Simulation summary

Calculations on FeTiWO6 (P42nm, no. 102) with r²SCAN+U yield an average iron spin moment with its induced spin polarisation included of 4 μB.
With r²SCAN+U, we obtain for KV(SO4)2 (R-3, no. 148) an average vanadium spin moment with its induced spin polarisation included of 2 μB.
Calculations on CsAgV2Cl8 (P-3, no. 147) with r²SCAN+U+rVV10 yield an average vanadium spin moment with its induced spin polarisation included of 2 μB.
With r2SCAN meta-GGA, we obtain for BaAg2GaF8 (P-1) an average silver spin moment with its induced spin polarisation included of 0.50 μB.
Calculations on BiCrO3 (R3c) with r²SCAN+U yield an average chromium spin moment with its induced spin polarisation included of 3 μB.
Calculations on AgAlCr4Se8 (F-43m, no. 216) with r2SCAN meta-GGA yield an average chromium spin moment with its induced spin polarisation included of 3 μB.
With r2SCAN meta-GGA, we obtain for Sr2FeSbO6 (I4/m, no. 87) an average iron spin moment with its induced spin polarisation included of 4.92 μB.
Calculations on K3NaHg2F9 (P-3m1) with r2SCAN meta-GGA yield an average mercury spin moment with its induced spin polarisation included of 0.35 μB.